Simulation summary

[DFT (r2SCAN)] cubic perovskite BaNpO3: calculated minimum vertical gap between the valence and conduction bands = 1.33 eV, calculated band gap including spin-orbit coupling = 0.88 eV
[hybrid DFT (HSE06)] cubic Cs3RhH6 (No. 225): calculated minimum vertical gap between the valence and conduction bands = 4.29 eV, calculated band gap including spin-orbit coupling = 4.16 eV, calculated direct band gap with SOC = 4.16 eV
[hybrid DFT (HSE06)] monoclinic C10H16Br6In2P2 (No. 6): calculated minimum vertical gap between the valence and conduction bands = 4.61 eV, calculated band gap including spin-orbit coupling = 4.50 eV
[DFT (r2SCAN)] orthorhombic LaN (No. 59): calculated minimum vertical gap between the valence and conduction bands = 0.38 eV